When the reaction C4H9S* → C4H9* + S* at a full inhibitor layer of butanethiol (bound by BuSH → C4H9S* + ½ H2; 5.6 per nm²) on pristine Cu(110) (1.08 nm² supercell) is calculated with rev-vdW-DF2//r2SCAN+rVV10 (remark: r2SCAN+rVV10 missed its lab check on layers' densities and losses; a surface atom is also pulled from its site; other bonds change too; the products may lie far above their lowest places), the ΔE_rxn (adsorbed products) is 0.34 eV.
When the reaction C6H6O3P* + H* → C6H6 + HO3P* at a full inhibitor layer of phenylphosphonic acid (bound by PhPO3H2 + OH* → PC6H5O3* + H* + H2O; 3.3 per nm²) on amorphous HfO2 with 6.7 OH per nm² (1.19 nm² cell) is calculated with ωB97M-V//r2SCAN+rVV10 (remark: r2SCAN+rVV10 missed its lab check on layers' densities and losses; one patch of a glass that a learned potential made; other bonds change too), the ΔE_rxn (adsorbed products) is 2.15 eV, the ΔE_rxn to the separated products is 2.84 eV and the energy required to desorb the gaseous product is 0.69 eV.
We ran rev-vdW-DF2//r2SCAN+rVV10 on the reaction Co(CO)3(NO) → Co(CO)2(NO)* + CO* at a full inhibitor layer of (dimethylamino)trimethylsilane (bound by SiMe3(NMe2) → SiC5H14N* + ½ H2; 1.9 per nm²), less one molecule per cell, on pristine Ru(0001) (1.57 nm² supercell) (remark: not checked against measurements) and found that its reaction energy from the separated reactants to the adsorbed products is -3.76 eV.
When the reaction O-H* + ZrCp(NMe2)3 → O-Zr(C5H5)(NMe2)2* + HNMe2 (ZrCp(NMe2)3 = (cyclopentadienyl)tris(dimethylamido)zirconium) at a full inhibitor layer of (dimethylamino)trimethylsilane (bound by SiMe3(NMe2) + H* → SiC3H9* + C2H7N; 2.8 per nm²), less one molecule per cell, on amorphous SiO2 with 4.1 OH per nm² (1.45 nm² cell) is calculated with r2SCAN+rVV10 (remark: not checked against measurements; one patch of a glass that a learned potential made; the slab has a lower form), the reaction energy from the separated reactants to the adsorbed products is -1.12 eV.
When the reaction MoOCl4 → MoCl4* + O* on bare cubic TaN(100), distorted (1.54 nm² cell) is calculated with optB88-vdW//r2SCAN+rVV10 (remark: not checked against measurements; a structure isn't fully relaxed; its electronic state is in doubt; the ideal slab's distortion is peculiar to this cell), the reaction energy with the products still adsorbed and the surface annealed, referenced to the separated reactants is -6.92 eV.
When the reaction Mo(CO)6 → Mo(CO)5* + CO* at a full inhibitor layer of aniline (bound by aniline → C6H6N* + ½ H2; 4.5 per nm²), less one molecule per cell, on bare TiN(100) (1.78 nm² cell) is calculated with optB88-vdW//r2SCAN+rVV10 (remark: not checked against measurements), the reaction energy from the separated reactants to the adsorbed products is 0.13 eV.
When the reaction [C3H4F3S]* + MoCl5 → Cl* + [C3H4F3S]MoCl4* at a full inhibitor layer of CF3C2H4SH (bound by CF3C2H4SH → C3H4SF3* + ½ H2; 6.1 per nm²), less one molecule per cell, on pristine W(110) (1.48 nm² supercell) is calculated with optB88-vdW//r2SCAN+rVV10 (remark: not checked against measurements; the reference layer relaxed to a lower form), the reaction energy from the separated reactants to the adsorbed products is -2.80 eV and the E(separated products) − E(separated reactants) is 0.33 eV.
We ran HSE06-D3(BJ)//r2SCAN+rVV10 on the reaction C2H3O2* + H2O → AcOH + OH* at a full inhibitor layer of acetic acid (bound by AcOH + OH* → C2H3O2* + H2O; 4.1 per nm²) on amorphous MoO3 with 4.1 OH per nm² (a model of molybdenum's native oxide) (1.46 nm² cell) (remark: r2SCAN+rVV10 missed its lab check on layers' densities and losses; one patch of a glass that a learned potential made) and found that its E(separated products) − E(separated reactants) is -0.36 eV.
When the reaction MoCl5 → MoCl5* (in which the surface's Si-Si bond parts) on Si(100)-(2×1), with one NH2 and one H on each dimer, and every NH2 on the same side of the row (1.18 nm² cell) is calculated with rev-vdW-DF2//r2SCAN+rVV10 (remark: not checked against measurements; other bonds change too), the reaction energy from the separated reactants to the adsorbed products is -1.00 eV.
We ran HSE06-D3(BJ)//r2SCAN+rVV10 on the reaction GeCl4 → GeCl3* + Cl* (with one of the surface's OH pulled off it and onto the Ge, so that the unit has no bond to the surface) on amorphous Al2O3 with 7.2 OH per 100 Å² of surface (1.11 nm² supercell) (remark: not checked against measurements; a product has no bond to the surface, and might desorb; one patch of a glass that a learned potential made; the slab has a lower form) and found that its reaction energy from the separated reactants to the adsorbed products is -1.19 eV.
When the reaction MoF6 → MoF5* + F* at a full inhibitor layer of acetic acid (bound by AcOH → C2H3O* + O* + ½ H2; 3.9 per nm²) on pristine Mo(110) (1.54 nm² supercell) is calculated with r2SCAN+rVV10 (remark: not checked against measurements; other bonds change too), the reaction energy from the separated reactants to the adsorbed products is -2.22 eV.
We ran HSE06-D3(BJ)//r2SCAN+rVV10 on the reaction N-H* + Ir(MeCp)(chd) → N-Ir(chd)* + MeCpH (Ir(MeCp)(chd) = (1,3-cyclohexadiene)(methylcyclopentadienyl)iridium) on a-Si3N4 with an areal density of 4.3 per nm² for NH2 and 4.3 per nm² for NH (1.16 nm² supercell) (remark: not checked against measurements; includes a surface proton's move; its edge-sharing tetrahedra may be unusually reactive; one patch of a glass that a learned potential made; the slab has a lower form) and found that its reaction energy from the separated reactants to the adsorbed products is 0.22 eV, its E(separated products) − E(separated reactants) is 0.79 eV and its energy required to desorb the gaseous product is 0.58 eV.